First-principles data

- Co at the (11-21)[1-100] symmetric tilt grain boundary in hcp Ru, substituting for Ru, 4.77 solute atoms per nm²: r²SCAN min. Co-Ru interatomic distance, d_min 2.45 Å, cobalt solute charge by Bader partitioning 0.26 e, expansion normal to the boundary relative to the clean boundary -0.09 Å